- layered antiperovskite Li7O2Br3 (space group I4/mmm): r²SCAN+D4 frequency of the lowest Γ-point optical mode (negative values denote imaginary frequencies) 77.61 1/cm, average electronic part of the relative permittivity 3.289, direction-averaged n(0) 1.813, double refraction (ne − no) 0.001
- wurtzite GaN (space group P63mc), under +2.25% shear between [1-100] and [11-20]: PBEsol+D4 strain-induced change in total energy 1.921 meV/atom, shear component of the stress tensor 2.451 GPa
- HfGe5N8 (space group F-43m): RPA@r²SCAN E_mix (ref. Ge3N4 and Hf3N4, both Fd-3m) 112.1 meV/atom
- PtSSe (space group C2/m), -1.2% biaxial strain in the (100) plane: rVV10 strain-induced change in total energy 3.415 meV/atom, mean in-plane stress σ∥ (positive = tensile) -2.083 GPa